NiSb2F12 [P-1] / r2SCAN+rVV10 / maximum site-projected spin moment: 1.782 μ_B
B2 PtTi [Pm-3m], under 9 GPa / r²SCAN / N(E) within ~0.2 eV of E_F: 1.286 states/eV per atom / average Fermi velocity: 4.191 10⁵ m/s
Ge3Si [C2/m], (001) in-plane biaxial strain of -2% / PBEsol / longest Si–neighbour distance in the first coordination sphere: 2.416 Å / perpendicular strain ε_⊥ along the (001) normal: 1.333 %
SnPbK2Cl6 [P4/mmm] / HSE06@PBE / calculated band-gap energy: 1.7 eV
Ni3RuSi8 [Cmmm], (001) in-plane biaxial strain of +0.5% / PBEsol / lattice parameter a: 7.778 Å / unit cell dimension b: 10.92 Å / lattice parameter c: 3.824 Å / mass density: 5.133 g/cc / mean nearest-neighbor separation: 2.348 Å / shortest bond length from Ru to its first coordination sphere: 2.389 Å
SnGe [P63mc], +2.4% [0001] uniaxial strain, lateral dimensions fixed / PW91 / N(E) within ~0.2 eV of E_F: 0.058 states/eV per atom / strain energy per atom: 5.346 meV/atom / uniaxial stress (tension positive): 2.342 GPa
Mg3BiPAs2 [P-6m2], at 1.5 GPa / PBEsol / mean atomic volume: 28 A^3/atom
Pt (platinum) / PBE / K_0: 250 GPa; vs measured: bulk modulus = 280 GPa